Q: What does r2SCAN+rVV10 with HSE06 band edges give for Zr2N2S (0001) [P63/mmc] on top of BaHCl (001) [P4/nmm]?
A: The valence band offset ΔEv (positive if lower in BaHCl) is 1.04 eV and the conduction band offset ΔEc (positive if lower in BaHCl) is -1.96 eV.

Task: estimate the r2SCAN+rVV10 result for BP (110) [F-43m] covered by GaAs (110) [F-43m].
Answer: work of separation per unit area 1.58 J m-2, shortest film–substrate distance 2.06 Å and dipole potential step across the interface -0.95 eV